[HSE06 on r²SCAN geometries] amorphous oxide of In and Zn in the atomic ratio 1:2, Zn atom (bonded to 4 O at 1.93 to 2.05 Å), sample 4, generated by quenching, no defect introduced (remark: such values missed their lab check; a learned potential made the glass): ⁶⁷Zn C_Q = -21.2 MHz
[HSE06 on r²SCAN geometries] amorphous oxide of Ga and Zn in the atomic ratio 1:2, Zn atom (bonded to 4 O; 3.48 Å from the defect) at an O vacancy (charge 0; the missing O was bonded to 1 Ga and 2 Zn; nearest metals Ga at 1.5 Å, Zn at 1.5 Å, Zn at 2.1 Å, Ga at 3.2 Å and Zn at 3.4 Å) (remark: such values missed their lab check; a learned potential made the glass): ⁶⁷Zn C_Q = 13.6 MHz
[HSE06 on r²SCAN geometries] amorphous oxide of Ga and Zn in the atomic ratio 1:5, Zn atom (bonded to 4 O; 3.69 Å from the defect) at an O vacancy (charge 0; the missing O was bonded to 2 Ga and 1 Zn; nearest metals Ga at 1.5 Å, Ga at 1.5 Å, Zn at 2.1 Å, Zn at 3.0 Å and Zn at 3.4 Å) (remark: such values missed their lab check; a learned potential made the glass): ⁶⁷Zn C_Q = 26.5 MHz
[r2SCAN meta-GGA] a-InGaZnO (In:Ga:Zn = 2:1:3), Zn atom (bonded to 5 O at 1.96 to 2.19 Å), sample 5, generated by quenching, no defect introduced (remark: such values missed their lab check; a learned potential made the glass): ⁶⁷Zn C_Q = 7.2 MHz, EFG asymmetry parameter η = 0.85
[r2SCAN meta-GGA] amorphous oxide of Ga and Zn in the atomic ratio 1:1, Zn atom (bonded to 4 O at 1.89 to 2.21 Å), sample 4, generated by quenching, no defect introduced (remark: such values missed their lab check; a learned potential made the glass): ⁶⁷Zn C_Q = -34.3 MHz, EFG asymmetry parameter η = 0.89
[r2SCAN meta-GGA] amorphous oxide of In and Zn in the atomic ratio 1:3, Zn atom (neighbours O at 1.88, 1.89 and 1.90 Å; nearest metal Zn at 2.74 Å; 2.22 Å from the defect) at an O vacancy (charge +2; the missing O was bonded to 1 In and 3 Zn; nearest metals Zn at 2.2 Å, Zn at 2.2 Å, In at 2.6 Å, Zn at 2.6 Å and Zn at 3.5 Å) (remark: such values missed their lab check; a learned potential made the glass): ⁶⁷Zn C_Q = 54.0 MHz, EFG asymmetry parameter η = 0.11
[r2SCAN meta-GGA] amorphous In-Zn oxide (In:Zn = 1:5), Zn atom (bonded to 4 O; to 5 O without the defect; 2.28 Å from the defect) at interstitial H (charge +1; as a hydroxyl; nearest metals Zn at 2.3 Å, Zn at 2.4 Å, Zn at 2.8 Å, Zn at 2.8 Å and Zn at 2.8 Å) (remark: such values missed their lab check; a learned potential made the glass): ⁶⁷Zn C_Q = 26.8 MHz, EFG asymmetry parameter η = 0.34